Crystal  Symmetry  System  Functional  Atomic volume [A^3/atom]
TiNbSi4  No. 22  uniaxially strained by -3.6% along [010]  r2SCAN  13.9